First-principles data

* Fe10ZnNa9Se12S8 (No. 82): r²SCAN+rVV10 enthalpy of formation -0.76 eV per atom
* Cu3Co2Y (No. 51): DFT (r2SCAN) enthalpy of formation -0.01 eV per atom
* In2Ge2Te5 (P-3m1): r²SCAN+rVV10 enthalpy of formation -0.21 eV per atom
* Ni2Y2S5 (No. 155): r²SCAN+rVV10 enthalpy of formation -1.46 eV per atom
* antifluorite Na2O: DFT (r2SCAN) enthalpy of formation -1.36 eV per atom; vs lab value: formation enthalpy -415.2 kJ/mol, or -1.434 eV/atom (298 K)
* Lu4Co3RuO14 (R-3m): r²SCAN+U enthalpy of formation -2.39 eV per atom
* SrTi3Ag5 (Pmma): DFT (r2SCAN) enthalpy of formation -0.10 eV per atom
* ZrCrSe3F (No. 12): r²SCAN+rVV10 enthalpy of formation -1.74 eV per atom